DFT results

BEEF-vdW gives orthorhombic Mg$_3$Hf$_3$Cu$_3$Zn$_2$In (space group No. 44) an average volume per atom of 17.7 A^3/atom.
SCAN predicts that MgY3N (space group Pm-3m) has a calculated VBM–CBM gap of 0.00 eV.
HSE gives tetragonal CdSiBi$_2$ (space group No. 122) (uniaxial strain ε = -2% along [100]) a calculated VBM–CBM gap of 0.00 eV.
r²SCAN gives cubic AlCl₆K₂Li (space group Fm-3m, cubic) a m$_e$* of 0.59 mₑ.
r2SCAN+rVV10 predicts that TaCo2In (space group Fm-3m) has a ΔH$_f$ of -0.17 eV per atom.
optB88-vdW predicts that W2NbIr (space group P42/mmc) (remark: doubtful: it includes the strain energy of another functional's geometry) has a ΔH$_f$ of -0.15 eV per atom.
HSE predicts that orthorhombic Mo$_2$Sn$_3$Ge (space group No. 42) has a calculated VBM–CBM gap of 0.00 eV.
r²SCAN gives rhombohedral La$_2$GaCoO$_6$ (space group No. 148) (in the unit cell of La$_2$InGaO$_6$) a largest single-site spin moment (m$_{max}$) of 3.044 Bohr magnetons.
GGA-PBEsol predicts that TiVMo2O6 (space group R3) (remark: doubtful: it relaxed to a cell whose proportions differ from the given one's by over 8%) has a magnetic moment per atom of 0.09 μ_B/atom.
PBEsol+DMFT gives trigonal Mn$_2$Fe$_7$ (space group No. 162) (remark: not the ground state) a largest screened d-shell local moment in the paramagnetic phase of 0.624 Bohr magnetons, a maximum short-time (τ = 0) d-shell moment of 2.136 Bohr magnetons and a quasi-particle mass in units of the bare band mass of 1.876.
MACE-MPA-0 (machine-learned potential) gives cubic TiCrNiAl (space group No. 216) (uniaxial strain ε = +1.2% along [001]) a frequency of the lowest Γ-point optical mode (negative values denote imaginary frequencies) of 185.6 cm⁻¹.
LDA gives tetragonal YLaRu$_2$Sn$_2$ (space group No. 99) a ΔH$_f$ of -0.55 eV per atom.
PET-OMAD-S (machine-learned potential) predicts that rhombohedral Na$_2$SrGeBr$_6$ (space group No. 146) has a ΔH$_f$ of -1.52 eV per atom.
HSE gives cubic Ba$_4$Te$_3$Se (space group No. 221) an average volume per atom of 42.0 A^3/atom.
mBJ predicts that Hf2N2S (space group Immm) has a calculated minimum vertical band gap of 3.061 eV.
SevenNet-l3i5 (machine-learned potential) predicts that trigonal MnCdZnO$_3$ (space group No. 164) (remark: not the ground state) has a bulk modulus B$_0$ of 142 GPa.
BEEF-vdW predicts that trigonal NbVW (space group No. 164) (shear strain of +5.4% between the [0001] and [1$\bar{1}$00] directions) has a density of states N(E) averaged over approximately E$_F$ ± 0.2 eV of 1.126 states/eV per atom, an energy relative to the unstrained structure of 8.098 meV atom⁻¹ and a shear stress of 3.410 GPa.
GGA-PBEsol predicts that monoclinic SiN$_3$Cl (space group No. 11) has a bulk modulus B$_0$ of 6 GPa.
r²SCAN gives hexagonal KAcTe$_2$ (space group No. 194) a frequency of the lowest Γ-point optical mode (negative values denote imaginary frequencies) of 21.44 cm⁻¹, an average ε$_∞$ of 5.140, a mean long-wavelength refractive index of 2.267 and a Δn (n$_e$ − n$_o$) of -0.247.
LDA predicts that hexagonal Zr$_2$PtPdAl$_2$ (space group No. 187) (in the unit cell of Zr$_2$PtPdGa$_2$) has a density of states N(E) averaged over approximately E$_F$ ± 0.2 eV of 0.604 states/eV per atom.
GGA-PBEsol gives orthorhombic BaAlGaSe$_4$ (space group No. 40) (uniaxial strain ε = +1.5% along [001]) an energy relative to the unstrained structure of 1.361 meV atom⁻¹ and a uniaxial stress (tension positive) of 1.042 GPa.
MACE-MPA-0 (machine-learned potential) gives TaPt2 (space group Cmcm) (-1.5% uniaxial strain along [100]) (remark: without LO-TO splitting) a highest phonon wavenumber at q = 0 (without LO–TO splitting) of 172 cm⁻¹.
HSE12s gives cubic TiCu$_3$ (space group No. 221) a magnetic moment per atom of 0.61 μ_B/atom.
PET-OMat-S (machine-learned potential) gives cubic Hf$_3$ZrCN$_3$ (space group No. 221) a ΔH$_f$ of -1.65 eV per atom.
MS0 gives tetragonal SrAuCuSi$_2$ (space group No. 119) (uniaxial strain ε = -1.6% along [001]) a density of states N(E) averaged over approximately E$_F$ ± 0.2 eV of 0.303 states/eV per atom, an energy relative to the unstrained structure of 2.346 meV atom⁻¹ and a uniaxial stress (tension positive) of -2.045 GPa.
revTPSS predicts that trigonal Mn$_2$RuC$_6$As$_6$ (space group No. 162) (remark: doubtful: it includes the strain energy of another functional's geometry) has a ΔH$_f$ of 1.27 eV per atom.
r²SCAN gives cubic Mn$_3$CdN (space group No. 221) (in the unit cell of Mn$_3$ZnN) a magnetic moment per atom of 2.03 μ_B/atom.
PBEsol+U gives orthorhombic Mg$_2$Zn$_2$STe$_3$ (space group No. 25) (uniaxial strain ε = +1% along [100]) an average volume per atom of 27.6 A^3/atom.
HSE06+BSE predicts that tetragonal CsRbCaBr$_4$ (space group No. 107) (in the unit cell of CsRbCaCl$_4$) has a lowest direct exciton binding energy of 0.818 eV, an excitation energy of the lowest-lying bright excitonic state of 5.081 eV and a n at 589 nm including e–h interaction of 1.913.
PET-OMAD-S (machine-learned potential) gives Ru2CuAl3 (space group Cmmm) a bulk modulus B$_0$ of 176 GPa.
PET-MAD-S 1.6 (machine-learned potential) predicts that rhombohedral Hg$_2$Zn$_3$Se$_2$Te$_3$ (space group No. 160) has a bulk modulus B$_0$ of 47 GPa.
PBEsol on HSE06 bands + spin-orbit coupling gives HfAuAl (space group F-43m) (+0.5% biaxial strain in the (001) plane) (remark: doubtful) a μ$_h$ (300 K, directional average) of 41.85 cm²/(V s), a mean in-plane hole mobility at 300 K (plane of strain) of 40.45 cm²/(V s) and a mobility of holes along the normal to the strained plane at T = 300 K of 44.64 cm²/(V s).